Calculated properties

compound; space group; functional; result
CuGa6; Cmcm; DFT (r2SCAN); "plasma frequency 7.19 eV; rms Fermi velocity 9.98 ×10⁵ m/s; resistivity times mean free path 10.0 ×10⁻¹⁶ Ω m²; lowest plasma frequency 6.27 eV; highest plasma frequency 8.05 eV; resistivity times mean free path along best axis 8.47 ×10⁻¹⁶ Ω m²"
Co2NiZnN; P4/mmm; DFT (r2SCAN); "electrons per atom (filled shells, N 2p) 4.4; band centre from the Fermi level (filled shells, N 2p) -7.26 eV"